## rhombohedral PbHgSeTe (R3m, #160)
DFT-PBE results
DOS within ~0.2 eV of EF: 0.231 states/eV per atom
⟨vF⟩: 4.915 10⁵ m/s

## tetragonal KLaZr₂O₆ (P4/mmm, #123), on the lattice of KLaTi2O6
PBE0 results
calculated bandgap: 5.5 eV

## tetragonal CoNi₂Si₆ (I4/mmm, #139)
DFT-r2SCAN results
remark: doubtful: it includes the strain energy of another functional's geometry
E_f: -0.4 eV/atom

## trigonal titanium(IV) oxide (TiO₂) (P3₁21, #152)
DFT (LDA) results
static dielectric constant: 8
expt.: TiO2 (rutile, P42/mnm): static permittivity 100 (ceramic)

## cubic cobalt monoselenide (CoSe) (Fm-3m, #225), at 3 GPa
DFT-PBEsol results
bulk modulus B0: 162 GPa

## trigonal PbSiP₂ (P3m1, #156), -1.5% biaxial strain in the (0001) plane
optB88-vdW results
calculated bandgap: 0.0 eV

## SbNbS4 (Cmmm)
DFT-PBE results
E_f: -0.4 eV/atom

## rhombohedral ordered Ga₀.₅Al₀.₅As₀.₅Sb₀.₅ (R3m, #160), +2% biaxial strain in the (0001) plane, other dimensions held
DFT-PBE results
energy relative to the unstrained structure: 7.887 meV atom⁻¹
mean in-plane normal stress in the tension-positive convention: 2.311 GPa

## tetragonal La₂PbSnO₆ (P4/mmm, #123)
DFT-PBEsol results
remark: doubtful
DOS within ~0.2 eV of EF: 0.611 states/eV per atom

## bcc elemental iron (Im-3m, #229)
DFT-PBE results
DOS within ~0.2 eV of EF: 0.969 states/eV per atom
⟨vF⟩: 3.975 10⁵ m/s
spin polarization ratio near the Fermi energy: 46.42 %
arithmetic mean of the Voigt and Reuss shear moduli: 85.07 GPa
modulus of elasticity (Hill average): 222.2 GPa
C11: 279.4 GPa
expt.: shear modulus 82 GPa (polycrystal, electrolytic), Young's modulus 200 GPa (bcc, 298 K), C11 237 GPa (α, bcc, single crystal, 298 K)

## PtNiGeSi (P21/m)
DFT-PBE results
V/N: 15 Å3/atom

## MoNbTe₄, 2D sheet
DFT-PBEsol results
DOS within ~0.2 eV of EF: 0.751 states/eV per atom

## monoclinic ordered NiGe₀.₁₂₅Si₀.₈₇₅ (Cm, #8), -1.6% biaxial strain in the (001) plane
GFN1-xTB (tight binding) results
remark: doubtful: it relaxed to a cell whose proportions differ from the given one's by over 8%
V/N: 14 Å3/atom

## monoclinic PbGeSb₂TeSe₄ (Cm, #8)
HSE06@PBE results
calculated minimum direct energy gap: 0.594 eV

## Ta3Nb5N8 (Imm2)
DFT-PBE results
E_f: -1.1 eV/atom

## orthorhombic Lu₂Fe₂O₅ (Pbam, #55)
DFT-r2SCAN results
net magnetic moment μ: 0.0 μB/atom

## tetragonal TlAlBi₂ (P4/mmm, #123)
DFT-PBEsol results
D_calc: 9.882 g/cc
mean nearest-neighbour distance: 3.218 Å
lattice parameter a: 3.542 Å
c-axis length: 8.695 Å
⟨dNN⟩ (Al site, 10-fold coordination): 3.197 Å

## Al2Cu (P-3m1), +1.5% biaxial strain in the (11-20) plane
EAM (force field) results
remark: doubtful: it relaxed to a cell whose proportions differ from the given one's by over 8%; without LO-TO splitting
top zone-centre optical mode: 266 cm-1

## hexagonal HfTa₃ (P-6m2, #187)
RPBE results
E_f: 0.3 eV/atom

## ordered PbS₀.₅Se₀.₅, 2D sheet
DFT-PBEsol results
remark: doubtful: the k-points may have missed a band edge, or a crossing of bands
E_vac − E_CBM: 3.6 eV

## HfZrMn4 (P63mc), no spin
r²SCAN+rVV10 results
DOS within ~0.4 eV of EF: 1.219 states/eV per atom

## Sr2TiNbO6 (P4/mmm), +1.6% biaxial strain in the (100) plane
DFT-PBEsol results
DOS within ~0.2 eV of EF: 0.206 states/eV per atom

## tetragonal Mg₂CdBiCl₃ (P4/mmm, #123)
DFT-PBE results
V/N: 26 Å3/atom

## ReAl6 (Cmcm), +1.6% uniaxial strain along [100]
DFT-PBE results
maximum first-shell Re–neighbour separation r_max: 2.707 Å